Computed values

unsupported 6-cation-layer (010) slab cleaved from ferroelectric o-Hf0.5Zr0.5O2 (Pca21), polarized along c, alternating planes of hafnium and zirconium, 1 oxygen per 27 Å² of each face exchanged for 2 chlorine apiece by one-shot HSE06 on r²SCAN+rVV10 orbitals and geometries (remark: not checked against measurements) -> surface energy (mean of both faces, relative to the crystal and free HCl and H2O at 0 K) 1.02 J/m2, energy relative to the bulk monoclinic (P21/c) phase and free HCl and H2O at 0 K 349.4 meV per cation, energy of the crystal that it was cut from relative to the bulk monoclinic (P21/c) phase 66.1 meV per cation, energy change from the bare film (per O replaced by 2 Cl, taking up HCl and giving off H2O, negative if favorable) -1.339 eV, change in ionisation energy from the bare film (from the bulk band edge, mean of both faces) 1.16 eV
unsupported 8-cation-layer (110) slab cleaved from ferroelectric o-ZrO2 (Pca21), peroxide-type oxygen adsorption on both sides, 1 O per side per 37 Å² cell, polar c-axis by LDA on r²SCAN+rVV10 geometries (remark: not checked against measurements) -> surface energy (mean of both faces, relative to the crystal and free O2 at 0 K) 1.53 J/m2, energy relative to the bulk monoclinic (P21/c) phase and free O2 at 0 K 482.9 meV per cation, energy of the crystal that it was cut from relative to the bulk monoclinic (P21/c) phase 40.1 meV per cation, energy change from the bare film (per O added as a peroxide, taking up O2, negative if favorable) -0.453 eV, magnitude of the difference between its faces' vacuum levels 0.01 eV
vacuum-separated HfO2 (100) slab containing 6 cation layers and constructed from the monoclinic structure (space group P21/c), adsorbate: O as peroxide, atoms added per face per cell: 2, cell area: 27 Å² by LDA on r²SCAN+rVV10 geometries (remark: not checked against measurements) -> surface energy (mean of both faces, relative to the crystal and free O2 at 0 K) 1.93 J/m2, energy relative to the bulk monoclinic (P21/c) phase and free O2 at 0 K 546.0 meV per cation, energy change from the bare film (per O added as a peroxide, taking up O2, negative if favorable) -0.090 eV, magnitude of the difference between its faces' vacuum levels 0.01 eV